Computed values

crystal, symmetry, system, method, remark, result
amorphous phase of InGaZnO4 (3 K/ps quench), -, "O atom (bonded to 1 In, 1 Ga and 2 Zn at 1.83 to 2.31 Å), defect-free, quenched sample 7", LAK on r²SCAN geometries, such values missed their lab check; a learned potential made the glass, oxygen-17 quadrupolar coupling C_Q 2.83 MHz
beta-gallium(III) oxide, No. 12, "complex formed by nitrogen incorporated on the oxygen sublattice and nitrogen incorporated on the oxygen sublattice, charge +1, spin 1/2, on the O site with 3 Ga at a mean 1.87 Å and the O site with 3 Ga at a mean 1.87 Å, about C2h symmetry, nucleus: O with 3 Ga at 1.84 to 1.95 Å, 3.18 Å from the atom with the most spin, mean of 4 alike", r²SCAN on HSE06 geometries, this charge is never the stable one; in a test radical the isotropic part was over 25% off the all-electron value, Fermi contact hyperfine coupling a_iso of ¹⁷O -2.58 MHz; ¹⁷O anisotropic HFCC A_aniso (A∥ = A_iso + 2A_aniso) -3.10 MHz
gas-phase abstraction Al(CH3CH(CH3)O)(CH3)2 + CH3 → Al(CH3CH(CH2)O)(CH3)2 + CH4, -, -, PW6B95-D3(BJ)//ωB97X-D3(BJ), -, molar reaction enthalpy ΔrH at T = 298 K -13.9 kJ/mol
breakdown of Ti(NH)F4 already adsorbed on N/Ti-terminated TiN(100) into TiF4* and NH*, -, -, harmonic transition-state theory on rev-vdW-DF2, "this method missed its lab check on barriers; the barrier may be too low, as DFT didn't follow the whole path", "log10(kf/s⁻¹) at 200 °C -10.5; log10(kf/s⁻¹) at 300 °C -6.4; log10(kf/s⁻¹) at 400 °C -3.5; log10 of the reverse rate constant in s⁻¹ at 300 °C, per site at unit coverages 1.0"
excess In atom in non-crystalline Si2N2O, -, "charge +1, mean over cells", PBEsol on r²SCAN geometries, not checked against measurements; a learned potential made the glass; a lower path may be missing, Em for migration 10 Å away from the lowest-energy site 4.24 eV
aqueous equilibrium [MoO3Cl]⁻ + Cl⁻ + H2O + H⁺ ⇌ [MoO2Cl2(OH)(H2O)]⁻, -, -, ωB97M-V/SMD//B3LYP-D4 with 12 explicit outer waters, "not checked against measurements, and ωB97M-V/SMD's mean absolute error on binding constants is 1.8 log units", log_10 K (25 °C) -2.3; standard-state reaction Gibbs free energy (25 °C) 13.4 kJ/mol
"V_O defect in amorphous In-Zn oxide, In/Zn = 5/1", -, 174-atom sample no. 2, HSE06 + transition-state theory with r²SCAN prefactors, a learned potential made the glass; not checked against measurements, "Ea of defect diffusion in charge state +2, 100–400 °C 0.91 eV; base-10 logarithm of the diffusivity prefactor D0 in cm²/s in the +2 charge state, 100–400 °C -2.9"
"(B, Gd)-codoped w-AlN with B on 16.7% and Gd on 16.7% of cation sites", -, "stress-free, one quasi-random Al32B8Gd8N48 cell", DFT (r2SCAN), not checked against measurements, unit-cell parameter a 3.233 Å; c 4.901 Å
(0001)-oriented α-Al2O3 with a hydroxylated surface (15.3 bridging OH sites/nm²), -, "ordered monolayer of the silanetriol C12H25F3O3Si (O-H* + R-Si(OH)3 → O-Si(OH)2R* + H2O, R = 12,12,12-trifluorododecyl), 3.41 molecules per nm², 2 per cell", rev-vdW-DF2, not checked against measurements; the silanes aren't cross-linked, monolayer formation energy per molecule from the uncoated substrate and the vapor (negative values favorable) -1.40 eV; grafting energy per unit area from the vapour onto the ungrafted surface (negative = favourable) -4.8 eV/nm²
hydroxylated m-ZrO2(-111) surface (4.5 bridging OH/nm²), -, "reaction O-H* + HfCp2Me2 → O-Hf(C5H5)Me2* + CpH (HfCp2Me2 = bis(cyclopentadienyl)dimethylhafnium), 1.33 nm² cell", r²SCAN+rVV10, this method missed its lab check on barriers; a lower path may exist, apparent barrier (transition state vs. separated reactants) -0.33 eV
non-crystalline Ga-Zn oxide of metal composition Ga:Zn = 5:1, -, "O atom (bonded to 3 Ga at 1.88 to 1.97 Å), defect-free, quenched sample 1", DFT (r2SCAN), such values missed their lab check; a learned potential made the glass, oxygen-17 quadrupolar coupling C_Q 4.90 MHz; electric field gradient asymmetry parameter 0.41
C6H6 loss from Mo(C6H6)2* to give Mo(C6H6)* and C6H6* on Mo(110) with a pre-existing adlayer of 1.1 C6H6 per nm², -, 1.75 nm² cell, r²SCAN+rVV10//rev-vdW-DF2, "the same calculation in rev-vdW-DF2 missed its lab check on clean surfaces' barriers; the barrier may be too high, as the path starts above the reactants' lowest state; a lower path, on which other bonds change too, may exist; the path may rise further; any barrier to entering the layer is left out; only an estimate, as no saddle converged", transition-state energy relative to the gas-phase reactant -0.45 eV
HfZrO4, Pc, "C on O's site next to interstitial H, an ordered alloy, in its lowest form at each charge", DD-r²SCAN, not checked against measurements, "lowest eigenvalue of the elastic dipole tensor in charge state -3, with the Fermi level at the VBM (positive for lattice expansion) 6.0 eV; middle principal elastic dipole moment at charge -3, Fermi level at VBM (sign convention: positive expands the crystal) 19.2 eV; highest principal component of the elastic dipole tensor, P_max (charge state -3, Fermi level at the valence band maximum, positive for expansion of the host) 26.1 eV"
oxidative attack of H2O2 in water on the Si–Si bond of SiF2-Si at a (100)-type edge of the hydrogen-terminated Si10 cage model of silicon, -, "3 further explicit waters, etchant at 1 mol/L, multistep oxidation", LC-ωPBE-D3(BJ)/SMD//B3LYP-D4, this method missed its lab check, "reactant-complex free energy at 25 °C, referenced to the free reactants 34.2 kJ/mol; free energy of the adduct intermediate relative to the isolated reactants at 25 °C 39.4 kJ/mol; ΔG(25 °C) for separated reactants → TS2 (Si–Si and O–O cleavage with Si–O formation and H transfer) 74.7 kJ/mol; G_rel of the product complex (25 °C, reference: infinitely separated reactants) -483.7 kJ/mol"
"near-interfacial V_O in an amorphous Al2O3/InGaZn4O7 bilayer, both layers amorphous", -, "1.4 Å into the amorphous InGaZn4O7 from interface 2, at a site bonded to 2 In + 2 Zn, Fermi level at the VBM of amorphous InGaZn4O7, against O2 molecules", HISS, one site in one model; not checked against measurements, "formation energy, charge state +1 1.75 eV; formation energy, charge state 0 4.34 eV"
amorphous In-Ga-Zn oxide (In:Ga:Zn = 1:3:2), -, "In atom (neighbours O at 2.11, 2.12, 2.18, 2.19, 2.29 and 2.44 Å; nearest metal Ga at 2.97 Å; 2.44 Å from the defect) at an O vacancy (charge +1; the missing O was bonded to 1 In and 3 Ga; nearest metals Ga at 1.6 Å, Ga at 1.8 Å, Ga at 2.3 Å, In at 2.4 Å and Ga at 3.2 Å)", LAK on r²SCAN geometries, a learned potential made the glass; this form is never the stable one in HSE06, Ns↑ − Ns↓ in the atom's PAW sphere -0.002 electrons; spin-up minus spin-down p occupancy of the atom's PAW sphere -0.002 electrons; d-projected spin population within the atomic PAW sphere 0.000 electrons
the Σ75 (7-51)[11-2] symmetric tilt grain boundary in fcc Au, -, -, DFT (r2SCAN), this method missed its lab check; may include another fault beside the boundary; a lower structure may exist; may depend on the cell's size; the boundary is a wide layer, specific grain boundary energy 0.351 J/m²; excess volume per unit area 0.26 Å
gas-phase dissociative ionization e⁻ + InH3(NCMe) → InH3 + MeCN⁺ + 2 e⁻, -, NCMe: acetonitrile, ωB97M-V//ωB97X-D3(BJ), not checked against measurements, thermodynamic threshold (T = 0 K) 12.39 eV
ferroelectric Pca21-phase HfO2 with uncompensated V_O (3.12% of O sites), -, "(111) film at +2% biaxial strain, Hf32O62 cell, single domain, axis 1 the long one and 3 along the polarization as counted from fluorite", r²SCAN+rVV10, not checked against measurements, piezoelectric tensor component e33 -1.60 C m⁻²; piezoelectric tensor component e31 -2.16 C m⁻²; piezoelectric tensor component e32 -1.57 C m⁻²; piezoelectric tensor component e15 -0.35 C m⁻²; piezoelectric tensor component e24 0.64 C m⁻²
a-In–Ga–Zn–O with cation ratio In:Ga:Zn = 1:1:4, -, "In atom (bonded to 6 O; 3.76 Å from the defect) at interstitial H (charge -1; as a hydroxyl; nearest metals In at 2.5 Å, Zn at 2.7 Å, Zn at 2.7 Å, Zn at 2.7 Å and Zn at 2.7 Å)", LAK on r²SCAN geometries, "such values missed their lab check, which had only other elements; a learned potential made the glass; metals trap two of the electrons, and in HSE06 such forms are almost never as stable as charge +1; includes a lasting rearrangement of the glass", C_Q(¹¹⁵In) 105 MHz
beta-Si3N4, P63/m, "Mg on Si's site next to O on N's site, charge 0, spin 1/2, on the N site with 3 Si at a mean 1.74 Å, about C1 symmetry, nucleus: Si with 4 N at 1.72 to 1.74 Å, 1.74 Å from the atom with the most spin, the higher in isotropic coupling's size of 2 such", r²SCAN on HSE06 geometries, -, N↑ − N↓ in the atom's Voronoi cell -0.001 electrons
the reaction SiHCl3* → SiHCl2* + Cl* on Si-terminated Mo3Si(110), -, -, r²SCAN+rVV10//rev-vdW-DF2, the same calculation in rev-vdW-DF2 missed its lab check; DFT didn't follow the whole path, transition-state energy relative to the adsorbed reactant 0.00 eV; transition-state energy relative to the gas-phase reactant -0.51 eV
reaction VOBr3(g) → VOBr2(g) + Br(g), -, -, PBE0-D3(BJ)//ωB97X-D3(BJ), not checked against measurements, BDE at 0 K 2.61 eV
surface decomposition of CNH* to CN* + H* on the Si termination of tetragonal-phase WSi2(112), -, -, r²SCAN+rVV10//rev-vdW-DF2, the same calculation in rev-vdW-DF2 missed its lab check; the surface itself rearranges, transition-state energy relative to the adsorbed reactant 1.24 eV
clean (110)-oriented RuAl surface, -, "O atom (in C4H10AlO; bonded to C and Al, and to Al of the surface) of reacted AlMe2(OiPr) (split into C4H10AlO (on Al and Ru) and CH3 (on Ru)), coverage 1.00 per nm²", r²SCAN ΔSCF on r²SCAN+rVV10 geometries, "its lab check passed, but had no case like this; other products may be lower", binding energy Eb of the oxygen 1s level with respect to the Fermi energy after calibration to one experimental line 531.50 eV
surface reaction Ru(C2H5)(ads) + O(ads) → Ru(CH3CH)(ads) + OH(ads) on Ru(0001), -, -, optB88-vdW//rev-vdW-DF2, this method puts whole depositions too far uphill, reaction energy with each species adsorbed separately 0.57 eV
reaction of adsorbed Ta(CH3O)3N with adsorbed H to form adsorbed Ta(CH3O)2N and CH3OH on the N-terminated (10-11) surface of ε-TaN, -, -, harmonic transition-state theory on r²SCAN+rVV10//rev-vdW-DF2, "the same calculation in rev-vdW-DF2 missed its lab check on barriers; the saddle is only one stage's, and another may be higher; DFT didn't follow the whole path", "log10(kf/s⁻¹) at 200 °C, per site at unit coverages -10.6; log10(kf/s⁻¹) at 300 °C, per site at unit coverages -6.4; log10(kf/s⁻¹) at 400 °C, per site at unit coverages -3.5; log10 of the reverse rate constant in s⁻¹ at 300 °C, per site at unit coverages 4.0"
Ti2N (dititanium nitride), No. 136, "germanium diffusion by exchange with a vacancy, on Ti's site, paired with a vacancy of Ti", DFT (r2SCAN), not checked against measurements; activation energies built on it missed their lab check, "migration energy along [001] 2.85 eV; upper bound on the migration barrier for three-dimensional diffusion 3.22 eV; highest transition-state energy among the impurity hops, referenced to the ground-state impurity–vacancy complex 1.25 eV"
Si–O bond-breaking step in the wet etching of SiO2 (modeled by the SiF3-OSiH3 cluster) by aqueous HF with acetic acid, -, "3 further explicit waters, etchant at 1 mol/L, its parts already together, associative path", r²SCAN-D4/SMD//B3LYP-D4, this method missed its lab check, "ΔG‡(25 °C, largest rise from reactants or any earlier minimum) 23.7 kJ/mol; log10 of the Eyring rate constant per bond (s⁻¹) at 25 °C and 1 M preassociated etchant 8.6"
clean C54 TiSi2(001) surface, -, "Ta atom (in Cl4Ta; bonded to 4 Cl, and to 2 Si and 2 Ti of the surface) of reacted TaCl5 (split into Cl4Ta (on Si and Ti) and Cl (on Ti)), coverage 0.64 per nm²", PBEsol ΔSCF on r²SCAN+rVV10 geometries, "its lab check passed, but had no case like this; the thin slab distorts; the surface is metastable, as it has a lower form; its calibration, in a metal, may not carry over; other products may be lower; less sure for a transition metal in a compound", binding energy Eb of the tantalum 4f7/2 level with respect to the Fermi energy after calibration to one experimental line 23.36 eV
InP (indium(III) phosphide), -, potassium incorporated on the indium sublattice, r²SCAN+rVV10 with HSE06 band edges + a polaron self-interaction correction, may be too deep; a charge may not be stable, trap level Et − Ev (-1/-2) 1.05 eV; trap depth Ec − Et (-1/-2) 0.36 eV
the reaction NiCp(NO)* → Ni(cyclo[CCHCHCHCH])(NO)* + H* on Ni-terminated δ-Ni2Si(100) (axes b < a < c), -, -, harmonic transition-state theory on RPBE//rev-vdW-DF2, -, "log10(kf/s⁻¹) at 200 °C 2.5; log10(kf/s⁻¹) at 300 °C 4.4; log10(kf/s⁻¹) at 400 °C 5.8; log10 of the reverse rate constant in s⁻¹ at 300 °C, per site at unit coverages 9.7; reactive sticking coefficient at 300 °C (log10) -1.6"